Calculated properties

DD-PBE0 on HSE06 geometries run on monoclinic HfO2 (space group P2_1/c, #14), complex of Sn incorporated on the Hf sublattice and W incorporated on the Hf sublattice, charge -2, spin 1, about C1 symmetry, nucleus: O with 1 W at 1.99 Å, 1 Hf at 2.04 Å and 1 Sn at 2.28 Å, 1.99 Å from the atom with the most spin finished: ¹⁷O Fermi contact term = 0.02 MHz, anisotropic ¹⁷O hyperfine coupling constant b (A∥ = a + 2b) = -2.64 MHz, N↑ − N↓ in the atom's Voronoi cell = 0.065 electrons
r²SCAN+rVV10 run on ZrSiO4 glass, reaction Si-O + NH3 → Si-NH2 + H-O of one molecule with one Si-O bond, typical 1.64 Å Si–O bond, attacked Si bonded to 4 O, leaving O to 1 Si and 2 Zr at angles 113°, 132° to the bond, without the molecule (remark: a learned potential made the glass) finished: Bader effective charge of the Si being attacked = 3.22 e, net Bader charge on the departing O = -1.52 e
DFT (r2SCAN) run on HfO2:(Ca,Ta) in the polar Pca2₁ phase, on 3.12% and 6.25% of cation sites respectively, zero external stress, random alloy modelled by one Hf29Ta2CaO64 SQS finished: average clamped static dielectric constant = 22.3, clamped static relative permittivity along a (long axis) = 19.8, static dielectric constant along b at fixed strain = 24.6, εc at fixed strain (static, polar axis) = 22.4
r²SCAN on HSE06 geometries run on hexagonal GaN, complex of Mn incorporated on the Ga sublattice and F in an interstitial position, charge 0, spin 3/2, about Cs symmetry, nucleus: Ga with 4 N at 1.93 to 1.96 Å, 3.19 Å from the atom with the most spin, mean of 2 alike (remark: the isotropic part lacks core polarization; in a test radical the isotropic part was over 25% off the all-electron value) finished: gallium-69 contact hyperfine constant = 21.1 MHz, Ga-69 dipolar hyperfine constant A_dip (A∥ = A_iso + 2A_dip) = 0.59 MHz
HSE06 on r²SCAN+rVV10 geometries run on antipolar orthorhombic (Pbca) ZrO2 with uncompensated vacancies on 1.56% of the O sites, clamped to the polar phase's (001) plane at -2% biaxial strain, in its own lowest orientation, Zr32O63 cell (remark: not checked against measurements) finished: E_HOMO − E_HOMO(polar Pca2_1 film), anion-aligned = -0.01 eV, CBM position referenced to the CBM of the polar Pca21 film, using anion alignment = -0.14 eV
a mean-field microkinetic model on rev-vdW-DF2 (worse than guessing on published processes) run on thermal ALD of CuAl on Al/Cu-terminated η2-CuAl(001) (axes b < c < a) from Cu(P(CH3)3)Cp, then AlH3(N(CH3)3), doses: 10 Pa for 2 s then 100 Pa for 10 s, with 5 s purges (remark: this model missed its lab check; the precursor already loosens a ligand as it lands; the model has no sink for the precursor's carbon, so any that stays limits growth; unlimited, CVD-like growth from an endless supply of gas, off the film's composition, with solid C favoured; the amount may depend on the film's assumed reach; the co-reactant alone keeps depositing its own metal) finished: net areal density of Al atoms added per cycle at 400 °C = 1.1e+07 atoms/nm², net areal density of Cu atoms added per cycle at 400 °C = 30 atoms/nm²
DFT (r2SCAN) run on B-Ta2O5, Pd incorporated on the Ta sublattice (remark: the spin is unsure) finished: no. of unpaired e⁻ (charge -5) = 0.0
BEEF-vdW on rev-vdW-DF2 geometries run on bare tetragonal SrTiO3(001), SrO-ended, ordered monolayer of the phosphonic acid C10H6F17O3P (R-PO(OH)2 → RPO3H* + H*, R = 1H,1H,2H,2H-perfluorodecyl, H* on a surface anion), 1.65 molecules/nm², 1 per cell (remark: not checked against measurements; protons moved, so the layer isn't quite the equation's product) finished: average reaction energy per adsorbate (uncoated surface and gas as reference, negative = favourable) = -3.85 eV
r²SCAN+rVV10 run on solid tungsten (space group Im-3m), etch reaction W(s) + 4 CO(g) → W(CO)4(g) (remark: not checked against measurements) finished: energy change of the overall reaction per etched atom = -0.81 eV
optB88-vdW//rev-vdW-DF2 run on SiH3SiH2 adsorbed on Si-terminated IrSi(011) (axes b < a < c) precovered with 2.5 CH2CHCH2 per nm², simulation cell of 1.57 nm² in the surface plane (remark: the same calculation in rev-vdW-DF2 missed its lab check on clean surfaces; an adsorbate has partly split) finished: adsorption energy penalty vs. the clean surface (positive = weaker binding) = 0.32 eV
hybrid DFT (HSE06) run on HfSiO4 (space group I4_1/amd, #141), complex of B incorporated on the Si sublattice and H in an interstitial position, charge +1, spin 1/2, about C1 symmetry, nucleus: O with 1 B at 1.55 Å and 2 Hf at 2.33 to 2.46 Å, with the most spin finished: ¹⁷O Fermi contact term = -55.4 MHz, anisotropic ¹⁷O hyperfine coupling constant b (A∥ = a + 2b) = -127 MHz, quadrupolar coupling constant χ of oxygen-17 = -13.1 MHz, η = 0.56, N↑ − N↓ in the atom's Voronoi cell = 0.843 electrons, integrated s spin density inside the atomic PAW sphere = 0.013 electrons
DFT (r2SCAN) run on cubic BAs (space group F-43m), As on B's site next to interstitial H, charge 0, C3v symmetry finished: defect bond length d_H-As from a single-k-point calculation in the 64-site supercell = 1.581 Å, total magnetic moment (spin contribution) = 1 Bohr magnetons
LAK on r²SCAN geometries run on amorphous In-Ga-Zn oxide (In:Ga:Zn = 3:1:1), In atom (bonded to 6 O; 3.46 Å from the defect) at interstitial H (charge -1; as a hydroxyl; nearest metals Zn at 2.4 Å, Zn at 2.7 Å, In at 2.7 Å, In at 2.9 Å and In at 2.9 Å) (remark: such values missed their lab check, which had only other elements; a learned potential made the glass; metals trap two of the electrons, and in HSE06 such forms are almost never as stable as charge +1; includes a lasting rearrangement of the glass) finished: ¹¹⁵In quadrupole coupling C_Q (eQV_zz/h) = 179 MHz
DFT-PBEsol run on tetragonal P42/nmc phase of ZrO2 with Mg on 3.12% of the cation sublattice, 1.56% of O sites vacant for charge compensation and a further 3.12% vacant without compensation, zero external stress, random alloy modelled by one Zr31MgO61 SQS (remark: not checked against measurements) finished: average ion-clamped dielectric constant ε∞ = 6.13
HSE06-D3(BJ)//r²SCAN+rVV10 run on 4H-SiC(0001):H (1 H per top Si), etch step (*C)3Si• + ClF3(g) → (*C)3SiF + ClF2(g) (the dangling bond taking F from ClF3), periodic slab with a lateral area of 0.98 nm² (remark: on the hexagonally stacked one of this polytype's two terraces) finished: calculated thin-slab bandgap (before the etch step, surface states included) = 2.21 eV, slab HOMO energy vs. vacuum before the reaction step = -5.63 eV, position of the slab's lowest empty level prior to reaction, with the vacuum level set to zero = -3.42 eV
LAK on r²SCAN geometries run on a-InZnO (In:Zn = 1:5), O atom (of those within 4 Å) whose 1s level changes most at an O vacancy holding one H (charge +1) (remark: such values missed their lab check; a learned potential made the glass; some sites include a lasting rearrangement of the glass) finished: ⟨abs(C_Q)⟩ of ¹⁷O over 5 sites bonded to 4 Zn = 2.30 MHz
LC-ωPBE-D3(BJ)/SMD//B3LYP-D4 run on Ge(OH)F2-OSiH3 (SiGe-oxide cluster model), Ge-O bond cleavage by H2O2 (aq) with O-O kept, 3 extra explicit H2O, [etchant] = 1 M, associative pathway (remark: this method missed its lab check) finished: G_rel of the 4th intermediate (adduct, 25 °C, separated reactants as reference) = 23.1 kJ mol⁻¹, relative Gibbs energy of transition state 5 (Ge–O scission, 25 °C, separated reactants = 0) = 39.7 kJ mol⁻¹, ΔG(separated reactants → product complex) at 25 °C = 26.1 kJ mol⁻¹
r²SCAN molecular dynamics run on rearranged form of amorphous Si3N4 with F and NH, recoil ejection of Si from the surface, kick along the outward normal to the Si atom, which has 4 Si-N bonds to the surface and lies 1.73 Å below the highest atom, 1.16 nm² cell at 0 K (remark: not checked against measurements; it probably has to squeeze past another atom; a learned potential made the glass) finished: recoil energy at the ejection threshold = 18.0 eV, recoil threshold energy normalised by the frozen-atom removal energy = 1.21
PBEsol (partly with r²SCAN force constants) + T-matrix and Boltzmann transport run on bixbyite In2O3 (space group Ia-3), As on O's site, charge +3, As relaxed off the site, like an interstitial beside a vacancy, no free-carrier scattering (remark: the same calculation in r2SCAN missed its lab check on dopants that give free carriers; the defect's scattering is probably a little low) finished: lattice thermal conductivity κL (300 K, 1e17 defects/cm³) = 12.8 W m⁻¹ K⁻¹, κL at 300 K with 1 × 10¹⁸ defects/cm³ = 12.6 W m⁻¹ K⁻¹, κ_lat(300 K) at a defect concentration of 1×10¹⁹ cm⁻³ = 11.2 W m⁻¹ K⁻¹, lattice thermal conductivity at 300 K for a defect concentration of 1 × 10²⁰ cm⁻³ = 6.97 W m⁻¹ K⁻¹
r²SCAN ΔSCF on r²SCAN+rVV10 geometries run on bare Mo(110), N atom (in C2H6NSi; bonded to 2 C and Si) of reacted SiH3(NMe2) (split into C2H6NSi (on Mo) and 3 × H (on Mo)), coverage 0.89 per nm² (remark: its lab check passed, but had no case like this; other products may be lower) finished: BE(N 1s) relative to the Fermi edge with single-line experimental calibration = 398.34 eV
r²SCAN+rVV10 run on GeS2 glass, one CO2 molecule, at one cell's bottleneck, in a ring of 10 Ge and 10 S atoms, centred 2.76 Å from the nearest atom of the undisturbed glass, closest contact O to S 2.96 Å, at the transition state (remark: a learned potential made the glass) finished: harmonic vibrational frequency of the guest's highest mode with the glass atoms frozen = 2400 1/cm, 2nd highest harmonic frequency of the guest (host atoms fixed) = 1350 1/cm, 3rd highest harmonic eigenfrequency of the guest with the glass immobilised = 630 1/cm, 4th largest harmonic wavenumber of the guest species with the host immobilized = 620 1/cm, 5th largest harmonic wavenumber of the guest species with the host immobilized = 160 1/cm, 6th largest harmonic wavenumber of the guest species with the host immobilized = 110 1/cm
TASK run on oxygen vacancy (V_O) in the vicinity of the HfSiO4/Si(001) interface, 7.4 Å into amorphous HfSiO4 from interface 2 = lower (001) Si face against HfSiO4, 1 Hf + 1 Si coordinated site (remark: one site in one model; one charge is only metastable; the same calculation in HSE06 missed its lab check) finished: Fermi energy relative to the Si VBM at which charge states +1 and 0 are equally stable = -0.15 eV
r²SCAN+rVV10 on rescaled r²SCAN geometries run on Al (space group Fm-3m, #225), S in an interstitial position, minimum-energy position, CN = 4 (S–Al), via dissociation of H2S into dissolved S and free H2 (remark: not checked against measurements) finished: heat of solution without zero-point correction = 2.15 eV, solution energy including r2SCAN zero-point energy = 2.08 eV
LDA + Kubo-Greenwood on PBEsol geometries run on Co (space group P63/mmc), randomly placed interstitial B atoms, 12.0 per 100 lattice sites, begun with parallel moments, atoms at rest, averaged over directions (remark: not checked against measurements; functionals differ widely on it; from only two cells; many defects may have changed form on relaxing; a cell changed shape, which a film might not allow) finished: ρ0↑ (↑ = spin parallel to the starting moments) = 59 μΩ-cm, spin-down residual resistivity (spin antiparallel to the initial moments) = 180 μΩ-cm